Compound	Space group	Method	Result
monoclinic Cu3Au2Sn	#12	DFT (PBEsol)	ΔE_f 0.0 eV per atom
rhombohedral Na2LiWO3F3	#146	DFT (r2SCAN)	highest Γ-point phonon frequency of the simulation cell 944.2 1/cm
orthorhombic YZn2Ge	#38	DFT (r2SCAN)	ρ_calc 6.511 g/cm³; avg. NN distance r_NN 2.649 Å; lattice parameter a 6.537 Å; unit-cell edge length b 4.321 Å; unit-cell edge length c 10.55 Å; average distance from the Ge site to its 5 nearest neighbors 2.706 Å
LiAlTe2	P-3m1	hybrid DFT (HSE06)	calculated VBM–CBM gap 1.1 eV
Pb2Sn2Se3Te	Cm	vdW-DF2	harmonic mean of the directional hole effective masses 0.253 m_e
SrLaAg2Si2	P-3m1	DFT (r2SCAN)	ρ_calc 5.652 g/cm³; avg. NN distance r_NN 2.799 Å; lattice parameter a 4.401 Å; unit-cell edge length c 8.732 Å; average distance from the Si site to its 3 nearest neighbors 2.544 Å
rhombohedral ordered Al0.5Ga0.5N	#160	DFT (LDA)	volume 11 Å³/atom
trigonal MgLaPd2Ge2	#164	DFT (PBEsol)	min. optical phonon freq. at Γ (imag. as negative) 63.35 1/cm